formula & space group & case & theory & result \\
\hline
tetragonal ordered Y₂Si₀.₅Ge₀.₅S & I4̄m2 & (100) facet, d_slab = 8.5 Å & MACE-MPA-0 (machine-learned potential) & surface energy σ 0.8 J/m2 \\
Cd4HfSnO8 & P2/m & neutral Cd interstitial, 28-atom cell, from the pure elements & DFT-PBEsol & defect formation enthalpy ΔH_f 3.9 eV \\
matlockite-type BaFI & P4/nmm & O substituting for F, 1 in 8 & HSEsol & calculated largest energy gap near the Fermi level 3.350 eV; calculated E_gap (HOMO-LUMO) 1.392 eV; total spin magnetic moment of the cell 1 μ_B; maximum local spin moment 0.682 μ_B \\
monoclinic Al₅NAs₄ & Cm & (010) facet, d_slab = 7.7 Å & DFT (r2SCAN) & surface energy σ 0.7 J/m2 \\
AlGaN2 & P3m1 & (11-20) surface, 7.9 Å film & DFT-PBEsol & surface energy σ 2.1 J/m2 \\
hexagonal EuHgPb & P6₃mc & (101̄0) facet, d_slab = 12.9 Å & DFT-PBEsol & maximum local spin moment 6.928 μ_B \\
monoclinic NaH₂I & P2₁/m & - & DD-RSH-CAM & calculated largest energy gap near the Fermi level 7.309 eV; calculated E_gap (HOMO-LUMO) 7.309 eV \\
tetragonal Ti₂Sn & I4/mmm & (001) facet, d_slab = 13.5 Å & r2SCAN+SOC & E_vac − E_F 3.6 eV \\